[hybrid DFT (HSE06)] substitutional F on the Se site in freestanding 1T-ZrSe2 monolayer (remark: depends on the cell's size; a lower bound, as the guest's own compounds aren't counted; not checked against measurements): neutral-state formation energy, Zr-rich, relative to F2 gas for F = -4.53 eV, neutral-state formation energy, Se-rich, relative to F2 gas for F = -2.18 eV
[r2SCAN+rVV10] tetragonal Hf0.5Zr0.5O2:Ti (P42/nmc, Ti at 6.25% of cations), polar-phase (111) in-plane lattice, ε∥ = +1%, this phase in its lowest-energy epitaxial orientation, single quasirandom Hf15Zr15Ti2O64 supercell: Q_Bader(Ti), mean = 2.35 e, Q_Bader(Hf), mean = 2.73 e, Q_Bader(Zr), mean = 2.70 e, Q_Bader(O), mean = -1.35 e
[RPBE ΔSCF on r2SCAN+rVV10 geometries] bare Ru(0001), surface Ru atom (bonded to 9 Ru, and to S of the adsorbate; level with the adsorbate-free surface's top heavy atom) beside reacted MeSO3H (split into CH3O2S (on Ru) and OH (on Ru)), coverage 0.99 per nm² (remark: its lab check passed, but had no case like this; other products may be lower): ruthenium 3d5/2 electron binding energy below the Fermi level after calibration against a single experimental peak = 279.71 eV, Ru 3d5/2 core-level shift with respect to the substrate line = -0.29 eV
[DFT-LDA] rock salt AlN with Mg on 4.17% of the cation sites and Zr on 4.17% of the cation sites, stress-free, one quasi-random Al44Mg2Zr2N48 cell (remark: not checked against measurements): lattice constant a = 4.056 Å
[ωB97X-D3(BJ)] gaseous BaMe2⁻, doublet, anion of: dimethylbarium: Hirshfeld charge on Ba = 0.10 e, Hirshfeld charge per methyl ligand = -0.55 e, Hirshfeld spin population on the Ba atom = 0.95, Hirshfeld spin density on each methyl ligand = 0.02
[RPBE//rev-vdW-DF2] adsorbed Si3H8 on the silicon-terminated (111) surface of C54-phase TiSi2 already bearing 8.8 bromine adatoms per square nanometer, lateral cell area: 1.36 nm² (remark: the same calculation in rev-vdW-DF2 missed its lab check on clean surfaces; the surface itself rearranges; the layer rearranges into a lower form than its reference; it may split as it lands; the search may have missed a lower arrangement of the layer; may include a further rebuilding of the surface; the layer is metastable): binding energy to the surface (negative if bound) = 0.18 eV
[rev-vdW-DF2] Si-terminated hexagonal MoSi2(10-11) surface with a layer of adsorbed F atoms, lateral cell area: 1.07 nm² (remark: the surface itself rearranges; lies above a mixture of thinner and denser layers in rev-vdW-DF2): φ (coverage 5.6 nm⁻²) = 6.11 eV, adsorbate Bader charge, averaged over the adlayer, at 5.6 adsorbates/nm² = -0.85 e
[HSE06 on r2SCAN geometries] an extra Mo atom in amorphous Al2O3, charge +4, Fermi level at mid-gap, mean over cells' lowest sites (remark: not checked against measurements; a learned potential made the glass): solution energy (atomic Mo reference) = -3.10 eV
[DFT-LDA] perovskite BaTiO3, (001) film at 0% biaxial strain, space group R3m, pseudocubic axes a ≤ b (remark: the same calculation in PBEsol on the r2SCAN+rVV10 structure missed its lab check): ε∞,aa = 6.27, ε∞ (E ∥ b) = 6.27, optical dielectric constant along the c axis = 6.30
[B3LYP-D4/C-PCM] second transition state in the aqueous cleavage of the Ge-O bond of Ge(OH)3-OSiH3 (a cluster model of SiGe's oxide) by HF, 3 further explicit waters, etchant at 1 mol/L, associative path; at this point: H transfer: d(Ge–O) for the bond to the leaving group = 1.946 Å, magnitude of the imaginary wavenumber = 477 cm-1
[rev-vdW-DF2] elementary step *NH3 → *NH2 + *H on Ir(111) in the presence of 1.2 adsorbed MeCp per nm², lateral cell area: 1.61 nm² (remark: this method missed its lab check on clean surfaces' barriers; any barrier to entering the layer is left out): ETS relative to the gas-phase reactant = 0.16 eV
[DFT (r2SCAN)] In-Ga-Zn oxide (amorphous, 4:2:3 metal atomic ratio), O atom (neighbours In at 2.16 Å (which has 5 O), In at 2.27 Å (5 O), In at 2.29 Å (6 O), In at 2.38 Å (6 O); 2.02 Å from the defect) at an O vacancy (charge +2; the missing O was bonded to 3 In and 1 Ga; nearest metals In at 2.0 Å, In at 2.4 Å, In at 2.7 Å, Ga at 2.9 Å and In at 3.2 Å) (remark: not checked against measurements; a learned potential made the glass; without the cell's charged background, about 0.2 eV higher per unit of positive charge; with the core hole its sign may differ): ΔEB(O 1s, initial state) with respect to the pristine-film O average = 0.42 eV, initial-state O 1s core-level binding energy shift relative to the same atom in the defect-free structure = 0.62 eV
[r2SCAN-D4//ωB97X-D3(BJ)] gas-phase dissociation WCl5(OiPr) → WCl4(OiPr) + Cl (remark: not checked against measurements): energy required to break the bond at T = 0 K = 2.64 eV
[PBEsol ΔSCF on r2SCAN+rVV10 geometries] amorphous InGaZnO4 surface at a coverage of 6.9 OH per nm², surface Ga atom (bonded to H and 3 O; 0.9 Å below the adsorbate-free surface's top heavy atom) beside reacted trisilylamine (split into H8NSi3 (on O) and H (on Ga)), surface coverage 0.86 nm⁻² (remark: its lab check passed, but had no case like this; one small patch, and a learned potential made the glass; the surface is metastable, as it has a lower form; other products may be lower): Ga 2p3/2 core-level shift with respect to the substrate line = 0.25 eV
[DFT (r2SCAN)] Pca2₁ ZrO2 with 6.25% Pb on cation sites, compensated by vacancies on 3.12% of O sites, mechanically free, single Zr30Pb2O62 SQS, monodomain, long axis as 1, polarization as 3, sign of P taken from the fluorite reference (remark: not checked against measurements): piezoelectric coefficient e33 = -1.25 C/m², piezoelectric coefficient e31 = -1.89 C/m², piezoelectric coefficient e32 = -2.02 C/m², piezoelectric coefficient e15 = -0.30 C/m², piezoelectric coefficient e24 = 0.66 C/m²
[hybrid DFT (HSE06)] Sr-doped m-ZrO2 (P21/c), 6.25 cat% Sr, with 3.12% compensating O vacancies, zero stress, one Zr30Sr2O62 special quasirandom structure (SQS): tr(ε^S)/3 (static, relative) = 20.2, ε_min^S (static, smallest principal value) = 17.5, second-largest principal static permittivity at constant strain = 20.5, maximum principal value of the clamped static dielectric tensor (constant strain) = 22.6
[HSE06 ΔSCF on r2SCAN geometries] amorphous In-Ga-Zn oxide (In:Ga:Zn = 1:3:6), O atom (neighbours Ga at 1.83 Å (which has 4 O), Zn at 1.89 Å (4 O), Zn at 1.95 Å (4 O)), defect-free, quenched sample 2 (remark: not checked against measurements; a learned potential made the glass): O 1s core-level shift (CLS) from the mean O binding energy in the pristine film = -0.22 eV
[r2SCAN+rVV10] one V atom on free-standing monolayer 1T-HfS2 with two S vacancies, one in each face and as close as they can be, at the transition state for passing through (remark: the spin state depends on the k-mesh): μ_V (Hirshfeld) = 2.85 Bohr magnetons, total spin moment of the cell = 3 Bohr magnetons
[ωB97M-V//r2SCAN+rVV10] germanium (100)-(2×1) surface, dimer dangling bonds each saturated by one H, reaction Ge-H* + AlMe3 → Ge-AlMe2* + CH4 (ligand exchange on a hydrogen-ended surface), lateral cell area of 1.28 nm² (remark: not checked against measurements): ΔE_ads before reaction (negative if bound) = -0.63 eV, reaction energy ΔE, separated reactants → separated products = -0.88 eV, energy change from separated reactants to products still adsorbed on the surface = -1.15 eV, energy of desorption of the gaseous product = 0.27 eV
[HSE06-D3(BJ)//r2SCAN+rVV10] bulk NiCl2 (R-3m), etch reaction NiCl2(s) + TMEDA(g) → NiCl2(TMEDA)(g) (TMEDA = tetramethylethylenediamine) (remark: only r2SCAN+rVV10 has a lab check's verdict): overall reaction energy, normalized per atom removed = 0.19 eV
[r2SCAN ΔSCF] cubic Cu2O (No. 224), V_Cu–H_i pair, charge 0, atom: O with 3 Cu at 1.85 Å, 1.3 Å from the defect (remark: such values missed their lab check): O 1s XPS chemical shift relative to the defect-free host = -0.70 eV, initial-state term of ΔEB(O 1s) (defective minus perfect crystal) = -0.62 eV, ΔEB(O 1s) due to final-state effects (vs. the pristine host) = -0.08 eV
[HSE06 ΔSCF on r2SCAN geometries] AlN, point defect N_Al, charge +2, atom: N with 4 N at 1.57 to 1.58 Å, part of the defect (remark: such values missed their lab check): N 1s XPS chemical shift relative to the defect-free host = 8.77 eV
[RPBE on r2SCAN geometries] orthorhombic MoN (No. 62), point defect Al_Mo (remark: not checked against measurements; the perfect host can distort, which makes this less sure): solution energy of Al relative to bulk Al and bulk Mo = -0.35 eV
[harmonic transition-state theory on RPBE//rev-vdW-DF2] reaction C2H6* → 2 CH3* on Al-terminated θ-CuAl2(001): 200 °C forward rate constant, log10(k/s⁻¹) = -18.4, 300 °C forward rate constant, log10(k/s⁻¹) = -13.0, 400 °C forward rate constant, log10(k/s⁻¹) = -9.3, log10 of the site-normalized backward rate constant in s⁻¹ at unit coverages, 300 °C = -14.3, common logarithm of the reaction probability per molecule striking the surface from the gas at 300 °C = -27.6
[ωB97X-D3(BJ)] gaseous OsOCl3⁺, triplet, cation of: trichlorooxoosmium: Hirshfeld charge on Os = 0.72 e, Hirshfeld charge on O = -0.08 e, Hirshfeld charge on each Cl atom = 0.12 e, Hirshfeld spin population on the Os atom = 1.10, Hirshfeld spin population on the O atom = 0.20, per-atom Cl Hirshfeld spin population = 0.23
[TASK on r2SCAN geometries] Si3Ge (P-4m2) containing 1.5×10²¹ As atoms/cm³ in place of 12.5% of the Ge atoms, long-range-ordered alloy, regularly spaced neutral dopants, constrained to the pristine r2SCAN cell, no SO coupling (remark: not checked against measurements; the sampled k-points may miss some valleys): Fermi level position with respect to the conduction band edge (EF − Ec) = 0.686 eV
[optB86b-vdW on r2SCAN geometries] HfB2 (P6/mmm), Cu migration by the interstitial mechanism (remark: not checked against measurements; may not be converged with the cell's size): solution energy at the highest saddle point, relative to bulk Cu = 9.81 eV
[r2SCAN-D4//ωB97X-D3(BJ)] gas-phase dissociative electron attachment e⁻ + MoCp2H → MoCpH + Cp⁻ (remark: not checked against measurements; a ground state's spin is unsure): thermodynamic threshold (T = 0 K) = 3.13 eV
[B3LYP-D4/C-PCM] second transition state for NH3-assisted hydrolysis of the Ga–P bond in the GaP cluster model Ga(OH)2(H2O)-PH2 in aqueous solution, 3 further explicit waters, etchant at 1 mol/L, hydrolysis; at this point: Ga-P breaks and H transfer: d(Ga–P) for the bond to the leaving group = 3.003 Å, magnitude of the imaginary wavenumber = 49 cm-1
[HSE06 on r2SCAN geometries] monolayer of MoS2, one impact of a neutral 25 eV Ar atom, incident along the normal, on a line that passes 1.44 Å from S at the top and 1.89 Å from S at the top, slab at 0 K, at the moment of the greatest force on the projectile (remark: not checked against measurements; one trajectory, not a mean): potential energy referenced to the undisturbed surface and a distant projectile = 10.15 eV
[ωB97M(2) with measured sublimation enthalpies and rev-vdW-DF2's formation energy of the solid] the reaction Sc(N(CH3)2)3(g) + 3 Al(CH3)3(g) + 3 H2(g) → Al3Sc(s) + 3 HCN(g) + 12 CH4(g) (remark: the same calculation in ωB97M-V missed its lab check): reaction enthalpy at 298 K = -3.80 eV
[DD-PBE0 on HSE06 geometries] 4H-SiC, point defect Cr_Si, 4H polytype, charge -1, spin 3/2, on the quasi-cubic site of Si, about Cs symmetry, nucleus: Si with 4 C at 1.86 to 1.91 Å, 3.13 Å from the atom with the most spin: net spin within the atom's Voronoi cell = 0.023 electrons